First-principles data

HISS gives the Si3≡C• center with its central C replaced by N near the polar-face 4H-SiC/SiO2 interface (0.9 Å into the 4H-SiC from interface 2, the C face, (000-1), of 4H-SiC against SiO2) (remark: one site in one model; not checked against measurements) a passivation reaction energy (negative if exothermic) exchanging atoms with N2 molecules and graphite (Fermi level at mid-gap of 4H-SiC) of -3.27 eV.